First-principles data

r2SCAN shifted to the HSE06 gap gives NaH4F5 (I41/a) a n(E ⊥ c) at 589 nm of 1.30 and a refractive index along the c axis at 589 nm of 1.29.
r2SCAN+rVV10 shifted to the HSE06 gap predicts that C20H15BrN2OS (P-1) has a 589 nm refractive index along an indicatrix axis inclined at 40° to b of 1.80, a 589 nm refractive index along an indicatrix axis inclined at 43° to a of 1.91 and a 589 nm refractive index along an indicatrix axis inclined at 49° to a of 2.05.
r2SCAN+rVV10 shifted to the HSE06 gap predicts that Cs2CdTe2 (Ibam) has a refractive index for 589 nm light polarised parallel to the a-axis of 2.30, a refractive index along the b axis at 589 nm of 2.32 and a refractive index along the c axis at 589 nm of 2.43.
r2SCAN+U shifted to the HSE06 gap gives orthorhombic Ba₃Cr₂TaO₉ (Ama2, #40) a refractive index for 589 nm light polarised parallel to the a-axis of 0.84, a refractive index along the b axis at 589 nm of 2.05 and a refractive index along the c axis at 589 nm of 1.91.
r2SCAN shifted to the HSE06 gap predicts that Ca4Ta2O9 (P21/c) has a principal refractive index at 589 nm (axis inclined 22° to c) of 1.98, a 589 nm refractive index along an indicatrix axis inclined at 12° to a of 2.00 and a refractive index along the b axis at 589 nm of 2.02.
r2SCAN shifted to the HSE06 gap predicts that Sc2Se2S (C2/m) has a principal refractive index at 589 nm (axis inclined 10° to c) of 3.08, a 589 nm refractive index along an indicatrix axis inclined at 32° to a of 3.20 and a refractive index along the b axis at 589 nm of 3.24.
r2SCAN+U shifted to the HSE06 gap gives orthorhombic Na₂Ce₂Cl₇ (Imm2, #44) a refractive index for 589 nm light polarised parallel to the a-axis of 1.17, a refractive index along the b axis at 589 nm of 1.84 and a refractive index along the c axis at 589 nm of 1.68.
r2SCAN shifted to the HSE06 gap predicts that rhombohedral La₂ZnIrO₆ (R3̄, #148) has a n(E ⊥ c) at 589 nm of 1.27 and a refractive index along the c axis at 589 nm of 0.74.